[WC] Pd5Cu3 (P4/mmm), +1.5% shear strain between [100] and [001]: calculated band gap = 0.00 eV
[HSE06+D3] COTe (R3m), at 1 GPa (remark: without LO-TO splitting): highest zone-center phonon frequency = 2025 cm-1